With HSE06-D3(BJ)//r²SCAN+rVV10, we obtain for the reaction Zn(HCOO)* + Cl* + HCOOH(g) → Zn(HCOO)2* + HCl(g) at a top Zn atom (originally bonded to 4 Cl) on δ-ZnCl2(100) surface (1.82 nm² surface cell) (remark: not checked against measurements) a reaction energy of the ligand's uptake of 0.38 eV.
With PBE0-D3(BJ)//ωB97X-D3(BJ), we obtain for the gas-phase dissociative ionization e⁻ + α-terpinene → C9H13⁺ (SMILES C[CH]C1=CC=C(C)CC1) + CH3 + 2 e⁻ (parent molecule: 1-isopropyl-4-methyl-1,3-cyclohexadiene) a thermochemical threshold energy at 0 K of 8.92 eV.
With DFT-PBEsol, we obtain for Pt2CuIn in P4/mmm a lattice constant a of 4.0095 Å and a lattice constant c of 3.7749 Å.
With RPBE on rescaled r²SCAN geometries, we obtain for H_i in TiN in Fm-3m, #225 (alternative low-energy site, H coordinated by 1 N, 1.00 Å from the nearest ideal N position) (remark: not checked against measurements) a relative energy (above r2SCAN's most stable site, which has H next to 4 Ti and 4 N; without zero-point energy) of 0.03 eV.
With LAK, we obtain for La4MgIr in F-43m, #216 (r2SCAN-relaxed structure) a mean Fermi velocity of 1.87 ×10⁵ m/s.
Calculations on hydrogen interstitial close to the amorphous SiO2/amorphous InGaZnO4 interface (amorphous SiO2 layer, 5.7 Å away from interface 1, bonded to 1 oxygen when the charge is +1 and to 1 silicon when it is -1) with DFT-HSE06 (remark: one site in one model; one charge is only metastable; its depth differs with its charge; this method missed its lab check) yield a transition level above valence band of amorphous InGaZnO4 (+1/0) of 4.74 eV, a transition level below conduction band of amorphous InGaZnO4 (+1/0) of -2.11 eV, a transition level above valence band of amorphous SiO2 (+1/0) of 5.50 eV and a transition level below conduction band of amorphous SiO2 (+1/0) of 1.97 eV.
Calculations on the CClBrI + I⁺ + 2e⁻ channel in the electron ionization of gas-phase CClBrI2 with ωB97M-V//ωB97X-D3(BJ) yield a thermochemical threshold energy at 0 K of 11.89 eV.
Calculations on a free-standing (110) slab, 1.06 nm thick, of IrAl in Pm-3m, #221 (5 atomic planes, ordered array of 7.9 F adatoms per nm² on the upper surface) with RPBE on rescaled r²SCAN geometries (remark: not checked against measurements) yield an adsorption energy per F atom (against ½ F2, negative if bound, without zero-point energy) of -3.15 eV.
With rev-vdW-DF2//PBE0-D3(BJ), we obtain for the gas-phase reaction CH3NH2 → CH2NH2 + H (remark: not checked against measurements) a reaction enthalpy at 298 K of 377.3 kJ/mol.
Calculations on O-bound H⁺ at the 180° DW on (110) in o-Hf0.5Zr0.5O2 (Pca2_1) (with the tetragonal pattern reversed and the polar layers in register, cations ordered in planes that alternate along c, charge +1, defect at (0.25, 0.25, 0.25) of the non-polar parent's cell, 4-fold O site, one defect per 74 Å² of wall, wall moving with oxygen crossing the cation plane) with LDA on r²SCAN+rVV10 geometries (remark: not checked against measurements; depends on the cell's width) yield a barrier for the same area of wall without the defect of 0.257 eV.
With transition-state theory with Eckart tunneling on CCSD(T)//ωB97X-D3(BJ), we obtain for the homogeneous gas reaction AlCl3 + SiH3 → AlCl2 + SiH3Cl (abstraction route) (remark: this method's rates of abstraction were about tenfold off measurements) a log10 of the rate constant in cm³ molecule⁻¹ s⁻¹ (100 °C, high-pressure limit) of -18.4, a log10 of the rate constant in cm³ molecule⁻¹ s⁻¹ (200 °C, high-pressure limit) of -17.3, a log10 of the rate constant in cm³ molecule⁻¹ s⁻¹ (300 °C, high-pressure limit) of -16.6 and a log10 of the rate constant in cm³ molecule⁻¹ s⁻¹ (400 °C, high-pressure limit) of -16.1.
Calculations on the fcc Cu(111)/N-terminated rocksalt TiN(111)/fcc Cu(111) heterostructure with a TiN thickness of 3 atomic planes (stack listed bottom to top, 13:9:13 surface unit cells, maximum strain 1%, twist between close-packed rows of successive crystals 14° then 14°, leads aligned) with DFT-PBEsol (remark: the same calculation in r2SCAN missed its lab check; an idealized interface) yield a work of adhesion (between the TiN and the upper Cu) of 3.61 J/m².
Calculations on a gain peak (mostly the bend of OH bonded to Mo and Si) in the infrared difference spectrum (after less before, reacting groups only, field normal to the surface, 20 cm-1 line width) of the step Mo(CO)6 → Mo(CO)5* + CO on (101)-oriented alpha-cristobalite SiO2 with 4.9 Q3 Si-OH surface sites per nm² (cell area 1.6 nm²) with r²SCAN+rVV10 (remark: such values missed their lab check in r2SCAN+rVV10; the product may have lower forms) yield a harmonic wavenumber of 1129 cm-1.
With DFT-r2SCAN, we obtain for Al/Zr-terminated D023 Al3Zr(001) with a flat, clean surface (cleaved so that the top layer lies 2.16 Å above the next layer, (Al), 1×1 cell) a relaxation of the top interlayer spacing (negative if it contracts) of -3.1 %.
With DFT-r2SCAN, we obtain for B on N's site in alpha-Si3N4 in P31c (on the 2a site with 3 Si neighbours at a mean 1.73 Å) a distance from the B atom to its nearest neighbour, Si (charge -1) of 1.84 Å, a displacement of the B atom from the lattice site (charge -1) of 0.05 Å, a distance from the B atom to its nearest neighbour, Si (charge -2) of 1.78 Å and a displacement of the B atom from the lattice site (charge -2) of 0.05 Å.
Calculations on cleavage fracture on a (0001) plane decorated with Ni_Co substitutional defects in Co in P63/mmc, #194 (Ni areal density 4.78 nm⁻², i.e. 1 per 4 in-plane primitive cells, uncharged cell, interlayer spacing 1.98 Å at the cut) with r²SCAN+rVV10 on rescaled PBEsol geometries (remark: not checked against measurements) yield a relaxed work of separation (both faces together) of 5.08 J/m².